C substituting for Si at the coincidence interface of tetragonal WSi2(110) with Ta-terminated WC-type TaN(0001) (substituting on the most open Si site, one solute atom per 0.71 nm², matched at 4:9 surface cells, rotated by 0.2°, TaN strained by 3.1% and 2.3%) was studied in r²SCAN (remark: not checked against measurements; an idealized interface, with no sites tried inside the TaN; the solute relaxes over 1 Å off that site), where its segregation energy from substitutional solution in the WSi<sub>2</sub> bulk (negative when the solute is bound) equals -2.02 eV.
Within r²SCAN, S substituting for Si at the (114)[1-10] symmetric tilt grain boundary in C11b WSi2 (substituting for Si 3.5 Å from the boundary plane, one solute atom per 0.82 nm²) (remark: not checked against measurements) is found to have a segregation energy from substitutional solution in the WSi<sub>2</sub> bulk (negative when the solute is bound) of -0.55 eV.
Within PBEsol, Co substituting for W at the coincidence interface of tetragonal WSi2(110) with Si-terminated 3C-SiC(111) (one solute atom per 0.71 nm², matched at 4:9 surface cells, rotated by 0.2°, SiC strained by -1.7% and -2.5%) (remark: not checked against measurements; an idealized interface, with no sites tried inside the SiC) is found to have a segregation energy at the most stable site, relative to a substitutional site in bulk WSi<sub>2</sub> (negative = favorable segregation) of -1.90 eV.